vdW-DF3-opt1 run on Al2AsSb(11-20) slab (space group P3m1), t_film = 4.2 Å finished: electron affinity = 3.89 eV
r²SCAN+D3(BJ)-ATM run on InAl4N5 (space group I-4), Ge substituting for N (next to 3 Al and 1 In), 1 in 20 finished: net spin moment of the cell = 1 μB, largest spin moment on one atom = 0.231 μB